Computed values

Task: estimate the GAM result for the (110) surface of SrScCuTe$_3$ [Cmcm] (thickness t = 8.0 Å).
Answer: ionization potential 4.46 eV

Task: estimate the r2SCAN+SOC result for the (100) surface of V$_3$PtN [C2/m] (thickness t = 8.8 Å) (remark: doubtful: it includes the strain energy of another functional's geometry).
Answer: surface energy σ 2.68 J/m2

Task: estimate the r2SCAN+SOC result for Al-site Zn in Hf$_3$AlN$_2$ [P6$_3$/mmc] (substituted fraction x = 1/8) (remark: doubtful: it includes the strain energy of another functional's geometry).
Answer: energy of substitution 0.91 eV

Task: estimate the HSEsol result for the (010) surface of LaRh$_2$Zn$_5$ [Immm] (thickness t = 11.2 Å) (remark: doubtful: it includes the strain energy of another functional's geometry).
Answer: surface energy σ 1.16 J/m2

Q: What does PBE0 give for SrYBS$_4$ [P2$_1$/m]?
A: The calculated widest DOS gap near the Fermi level E$_F$ is 3.345 eV and the calculated energy of the lowest unoccupied state relative to the highest occupied state is 3.345 eV.

Q: What does LDA+U give for a neutral Bi vacancy in a sheet of NiBi2F8 (33-atom cell)?
A: The net spin magnetisation per cell is 7 Bohr magnetons and the largest atomic spin magnetic moment is 1.922 Bohr magnetons.

Q: What does TM give for Y2PdGe [Amm2]?
A: The DOS within ~0.2 eV of E$_F$ is 0.550 states/eV per atom and the mean Fermi velocity ⟨v$_F$⟩ is 3.248 10⁵ m/s.

Q: What does r²SCAN give for Sc$_2$IrRhPt$_2$Zn$_2$ [P-4m2]?
A: The average volume per atom is 15.3 Å³ per atom.